Simulation summary

| Formula | Case | Functional | Average Ti-N bond length to the surface before the kick [Å] | Average O-Ti bond length to the surface before the kick [Å] | pre-kick Ti-O bond length in the group [Å] | net Bader charge on the group before the kick [e] | Bader charge on the kicked Ti atom before the kick [e] | Mean partial charge from Bader analysis on the nitrogen attached to it before momentum transfer [e] |
|---|---|---|---|---|---|---|---|---|
| initially clean TiN(100) in which N is replaced by 2 O, 1.4 per square nanometre | recoil ejection of TiO from the surface, kick along the outward normal to the group TiO as a whole with ligands that it shared with its neighbours, which has 4 Ti-N and 4 O-Ti bonds to the surface and whose Ti lies 2.24 Å below the highest atom, 0.71 nm² cell at 0 K | DFT-r2SCAN | 2.05 | 2.20 | 2.21 | 0.43 | 1.82 | -1.73 |